Computed values

polar orthorhombic (Pca21) Hf0.5Zr0.5O2 with Al on 6.25% of the cation sites, Ce on 3.12% of the cation sites and compensating vacancies on 1.56% of the O sites (stress-free, one quasi-random Zr15Hf14Al2CeO63 cell) was studied in DFT (PBEsol) (remark: not checked against measurements), where its Hill bulk modulus equals 198 GPa and its Hill shear modulus equals 91 GPa.
Within r2SCAN meta-GGA, Bi-substituted polar orthorhombic ZrO2 with Bi on 18.8% of cation sites and 4.69% of the O sites vacant to compensate it (stress-free, one quasi-random Zr26Bi6O61 cell) (remark: not checked against measurements; a more distorted form of the stress-free polar phase is lower; uncertain, as one strain is very soft) is found to have a Hill bulk modulus of 154 GPa and a Hill shear modulus of 68 GPa.
oxygen-deficient, aluminum-doped ZrO2 in the tetragonal P42/nmc structure (compensating vacancies on 1.56% of O sites, dopants on 6.25% of cation sites and filling one by one the adjacent cation layers stacked along b of the polar cell) (stress-free, Zr30Al2O63 cell) was studied in r²SCAN+rVV10 (remark: not checked against measurements), where its Hill bulk modulus equals 199 GPa and its Hill shear modulus equals 73 GPa.
Within r²SCAN+rVV10, tetragonal (P42/nmc) ZrO2 with Sc on 12.5% of the cation sites and Nb on 12.5% of the cation sites (stress-free, one quasi-random Zr24Sc4Nb4O64 cell) (remark: not checked against measurements) is found to have a Hill bulk modulus of 156 GPa and a Hill shear modulus of 52 GPa.